r²SCAN+rVV10 predicts that the etch step (*Si)(*SiH)2SiH → the surface without it + SiH2(g) (SiH2 leaving, with its neighbour's H) on (110)-oriented silicon in which every top surface atom carries one H atom (1.25 nm² cell) (remark: a structure isn't fully relaxed; the saddle covers only part of the step) has a Δμ_⊥ per cell (initial surface → TS, outward positive) of -0.05 e Å and a Hirshfeld charge on the reacting H atom at the transition state of -0.06 e. r²SCAN+rVV10 gives the etch step (*Ge)2(*GeI)GeI + HI(g) → (*Ge)2GeI2 + *GeHI (HI breaking the Ge-Ge dimer bond) on I-terminated Ge(100)-(2×1) (one I per dimer atom) (1.28 nm² cell) a Δμ_⊥ per cell (initial surface → TS, outward positive) of -0.07 e Å, a Hirshfeld charge on the reacting I atom at the transition state of -0.07 e, a Hirshfeld charge on the reacting H atom at the transition state of -0.04 e and a change in the slab's outward dipole per simulation cell from the unreacted surface to the products before desorption of 0.01 e Å.